Simulation summary

* MgCoF6 in R-3: r²SCAN+U calculated VBM–CBM gap 2.1 eV
* Br7Rb2Tl5 in #71: r²SCAN+rVV10 magnetization M 0.0 μB per atom
* CsMnTe2 in #15: DFT-PBE heat of formation -0.6 eV atom⁻¹
* Br6PtTe2 in #2: rev-vdW-DF2 calculated VBM–CBM gap 1.2 eV
* Li5CuSbAs in Pmma: DFT-r2SCAN heat of formation -0.6 eV atom⁻¹
* hexagonal delafossite AgFeO2: r²SCAN+U calculated density 6.50 g/cc, energy relative to competing phases -29 meV/atom [expt.: AgFeO2 (delafossite, R-3m): density 6.39 g/cm³ (single crystal, Berman balance in toluene)]
* Mn3O6Zn in #146: DFT-r2SCAN heat of formation -2.0 eV atom⁻¹
* Ge2K5NiO8 in #2: r²SCAN+U calculated density 2.97 g/cc, energy relative to competing phases 75 meV/atom
* AlNaO6Pt2 in #12: r²SCAN+rVV10 calculated density 7.26 g/cc, energy relative to competing phases 50 meV/atom, cohesive energy (E_coh) 4.93 eV atom⁻¹
* Be2LaMn2 in #139: DFT-r2SCAN max. atomic moment 3.65 μ_B, magnetisation μ0M 0.00 T, magnitude of the spin polarisation of the Fermi-level density of states 0.0 %, energy gain of the FM state over the most stable alternative spin configuration -29.1 meV per magnetic atom
* Tl2PtSe2 in Cmmm: r²SCAN+rVV10 magnetization M 0.0 μB per atom
* Cu9O8 in #2: DFT-r2SCAN cell volume per atom 12 Å³ per atom
* BaI3Sr in #156: DFT-HSE06 calculated VBM–CBM gap 0.8 eV
* In4Pt5Th2 in #160: DFT-r2SCAN magnetization M 0.0 μB per atom
* (HClO)2(Cl2) in P21/c: r²SCAN+D4 cell volume per atom 20 Å³ per atom
* Cu2K6Sb7Sn5 in #156, spin-unpolarized: DFT-r2SCAN calculated density 4.39 g/cc, cohesive energy (E_coh) 2.69 eV atom⁻¹, DOS at EF 0.184 per eV per atom